Calculated properties

When c-CH(SiI3)CHCHCHCH adsorbed on HfSi(210) with Si termination (cell axes b < c < a) is calculated with r2SCAN+rVV10//rev-vdW-DF2 (remark: the same calculation in rev-vdW-DF2 missed its lab check), the adsorption energy E_ads (negative = bound) is -2.63 eV and the formation energy relative to HI(g), SiH4(g), CH4(g) and H2(g) is 1.86 eV.

We ran HSE06 on an O vacancy with added Se near the interface of amorphous Al2O3 on amorphous InGaZnO4 (0.2 Å into the amorphous InGaZnO4 from interface 1) (remark: one site in one model; a lower structure may be missing; the passivant doesn't stay bonded at the defect; includes a wider rearrangement of the stack; its depth differs with its charge; not checked against measurements) and found that its passivation reaction energy (negative if exothermic) exchanging atoms with trigonal Se (Fermi level at mid-gap of amorphous InGaZnO4) is -0.87 eV and its passivation energy, H2Se in and H2 out, exothermic < 0, Fermi level at amorphous InGaZnO4 mid-gap is -0.88 eV.